Computed values

Calculations on CuAl2-type FeSn2 with r2SCAN yield a rms displacement along one axis at 298 K (Fe) of 0.078 Å and a rms displacement along one axis at 298 K (Sn) of 0.083 Å.
Calculations on Mg2SnSiN4 in I-42m with r2SCAN (remark: signs depend on the cell's orientation) yield a piezoelectric stress coefficient (e14) of -0.71 C/m² and a piezoelectric stress coefficient (e36) of -0.52 C/m².
Calculations on HfTiF6 in R-3m with r2SCAN+U yield a mean on site force constant (Hf) of 500 N/m, a mean on site force constant (Ti) of 217 N/m and a mean on site force constant (F) of 124 N/m.
With r2SCAN with spin–orbit coupling, we obtain for conduction-band electrons in Ba4Ti3O10 in I4/mmm a Seebeck coefficient at 300 K (doping 1e+18 per cm³) of -536 μV/K, a Seebeck coefficient at 300 K (doping 1e+19 per cm³) of -338 μV/K, a Seebeck coefficient at 300 K (doping 1e+20 per cm³) of -143 μV/K and a Seebeck coefficient at 300 K (doping 1e+21 per cm³) of -27 μV/K.
With r2SCAN+rVV10, we obtain for KGdS2 in R-3m (temperature: 600 K) a lattice thermal conductivity of 2.3 W/(m K), an isotopically pure lattice thermal conductivity of 2.4 W/(m K), a lattice thermal conductivity in 100 nm grains of 1.9 W/(m K), a lattice thermal diffusivity of 1.5 mm²/s, an isochoric heat capacity of 1.56 MJ/(m³ K) and a heat capacity weighted anharmonic linewidth percent of frequency of 3.3.
With r2SCAN and r2SCAN+rVV10, we obtain for Cu3TaTe3Se in R3m a refractive indices for light polarised (across c) of 2.916 and a refractive indices for light polarised (along c) of 2.829.
With r2SCAN, we obtain for Sc3S in Cmcm a nearest neighbours (Sc–S) of 2.67 Å.
With r2SCAN with spin–orbit coupling, we obtain for ordered HgTe0.8S0.2 in R3m (remark: The undoped crystal's own electrons and holes change the coefficient by 10 μV/K or more up to 10¹⁹ per cm³ at 300 K, up to 10²⁰ at 600 K and up to 10²⁰ at 900 K, and the second set's often at heavier doping and lower temperature too. Those values, of which some even have their sign reversed, hang on the gap, and on giving electrons and holes the same relaxation time. r2SCAN usually makes a gap too narrow. HSE06 gives these bands no gap) a undoped carriers of each sign (300 K) of 5.1e+18 per cm³, a undoped carriers of each sign (600 K) of 2.1e+19 per cm³ and a undoped carriers of each sign (900 K) of 4.3e+19 per cm³.
Calculations on holes in ZnGa2Te2S2 in P1 with r2SCAN with spin–orbit coupling yield a Seebeck coefficient at 600 K (doping 1e+18 per cm³) of 624 μV/K, a Seebeck coefficient at 600 K (doping 1e+19 per cm³) of 426 μV/K, a Seebeck coefficient at 600 K (doping 1e+20 per cm³) of 238 μV/K and a Seebeck coefficient at 600 K (doping 1e+21 per cm³) of 98 μV/K.
Calculations on Sr2GaSbSe5 in Cmc21 (temperature: 300 K) with r2SCAN+rVV10 yield a lattice thermal conductivity of 1.1 W/(m K), an isotopically pure lattice thermal conductivity of 1.1 W/(m K), a lattice thermal conductivity in 100 nm grains of 0.95 W/(m K), a lattice thermal diffusivity of 0.74 mm²/s, an isochoric heat capacity of 1.49 MJ/(m³ K) and a heat capacity weighted anharmonic linewidth percent of frequency of 3.2.
With r2SCAN+U, we obtain for Ni3Mo2O8(TeO3) in C2/m (temperature: 300 K) a frequency below which heat is carried in 100 nm grains (50%) of 64 cm-1 and a frequency below which heat is carried in 100 nm grains (90%) of 167 cm-1.
With r2SCAN, we obtain for Li2Si3O7 in Pbcm an energy above hull of 1 meV/atom, a cohesive energy of 5.97 eV/atom and a density of 2.44 g/cm³.
In the lab, KNO2 (phase not stated) shows a static permittivity of 25 (305 K). Calculations on KNO2 in Cm with r2SCAN yield a static dielectric constant of 4.3.
Calculations on KNdSiS4 in P21 with r2SCAN+rVV10 yield a nearest neighbours (Si–S) of 2.09 Å, a nearest neighbours (Nd–S) of 2.85 Å and a nearest neighbours (K–S) of 3.21 Å.
Calculations on haydeeite (Cu3Mg(OH)6Cl2) with r2SCAN+rVV10 yield a rms displacement along one axis at 0 K (Cu) of 0.045 Å, a rms displacement along one axis at 0 K (Mg) of 0.054 Å, a rms displacement along one axis at 0 K (O) of 0.058 Å, a rms displacement along one axis at 0 K (H) of 0.133 Å and a rms displacement along one axis at 0 K (Cl) of 0.061 Å.
Calculations on YRh3Si2 in Imma with r2SCAN with spin–orbit coupling (remark: The undoped crystal's own electrons and holes change the coefficient by 10 μV/K or more up to 10²¹ per cm³ at 300 K, up to 10²¹ at 600 K and up to 10²¹ at 900 K, and the second set's often at heavier doping and lower temperature too. Those values hang on the overlap, and on giving electrons and holes the same relaxation time) yield a undoped conductivity over relaxation time (a, 300 K) of 300 ×10¹⁸ per Ω m s, a undoped conductivity over relaxation time (a, 600 K) of 300 ×10¹⁸ per Ω m s, a undoped conductivity over relaxation time (a, 900 K) of 310 ×10¹⁸ per Ω m s, a undoped conductivity over relaxation time (b, 300 K) of 74 ×10¹⁸ per Ω m s, a undoped conductivity over relaxation time (b, 600 K) of 73 ×10¹⁸ per Ω m s and a undoped conductivity over relaxation time (b, 900 K) of 74 ×10¹⁸ per Ω m s.
Calculations on holes in Si7C in P-43m with HSE06 with spin–orbit coupling yield a highest power factor over relaxation time (300 K) of 13 ×10¹⁰ W/(m K² s), a highest power factor over relaxation time (600 K) of 42 ×10¹⁰ W/(m K² s) and a highest power factor over relaxation time (900 K) of 87 ×10¹⁰ W/(m K² s).
With r2SCAN+rVV10, we obtain for BiSb3Te6 in Cm (temperature: 300 K) a frequency below which heat is carried (50%) of 25 cm-1 and a frequency below which heat is carried (90%) of 83 cm-1.
With r2SCAN+rVV10 and r2SCAN, we obtain for Sr3Al2As4 in C2/c an electron Frohlich coupling of 1.23, an electron polaron binding of 31 meV, an electron polaron mass of 0.89 m_e, a hole Frohlich coupling of 0.881, a hole polaron binding of 22 meV and a hole polaron mass of 0.41 m_e.
With r2SCAN+rVV10, we obtain for Ga2Se2S in Imm2 (temperature: 300 K) a lattice thermal conductivity of 10 W/(m K), an isotopically pure lattice thermal conductivity of 10 W/(m K), a lattice thermal conductivity in 100 nm grains of 5.8 W/(m K), a lattice thermal diffusivity of 6.2 mm²/s, an isochoric heat capacity of 1.62 MJ/(m³ K) and a heat capacity weighted anharmonic linewidth percent of frequency of 0.82.
Calculations on BiInO4 in P2/c with r2SCAN (remark: may be too low, without LO-TO splitting) yield a highest phonon frequency of 684 cm-1.
With r2SCAN+rVV10, we obtain for CsDyCdSe3 in Cmcm a mean phonon frequency (Cs) of 55 cm-1, a mean phonon frequency (Dy) of 95 cm-1, a mean phonon frequency (Cd) of 110 cm-1 and a mean phonon frequency (Se) of 135 cm-1.
Calculations on SrCu4TiO(PO4)4 in P4212 with r2SCAN (remark: without LO-TO splitting) yield a highest zone-center phonon frequency of 1161 cm-1.
With r2SCAN with spin–orbit coupling, we obtain for conduction-band electrons in NaLiS in P4/nmm a Seebeck coefficient at 600 K (doping 1e+18 per cm³) of -446 μV/K, a Seebeck coefficient at 600 K (doping 1e+19 per cm³) of -252 μV/K and a Seebeck coefficient at 600 K (doping 1e+20 per cm³) of -94 μV/K.